Calculated properties

[r2SCAN] Au5Ta(110) (No. 12), slab thickness = 5.6 Å: density of electronic states g(E) within roughly 0.2 eV on either side of the Fermi level = 0.394 states/eV per atom
[r2SCAN] CuScY(110) (No. 107), slab thickness = 14.1 Å: density of electronic states g(E) within roughly 0.2 eV on either side of the Fermi level = 1.137 states/eV per atom
[rev-vdW-DF2] Pt2CoGe4 (No. 12): density of electronic states g(E) within roughly 0.2 eV on either side of the Fermi level = 0.340 states/eV per atom
[PBEsol] VTi2ZrN4(11-20) (No. 166), slab thickness = 7.5 Å: density of electronic states g(E) within roughly 0.2 eV on either side of the Fermi level = 0.585 states/eV per atom